DFT results

crystal & symmetry & case & method & cell volume per atom [Å3/atom] \\
\hline
BaSrAl$_2$Ga$_2$O$_8$ & P$\bar{3}$ & -0.5% biaxial strain parallel to (0001) & WC & 14.0 \\
TaMoIr$_2$ & I$\bar{4}$m2 & - & rev-vdW-DF2 & 15.4 \\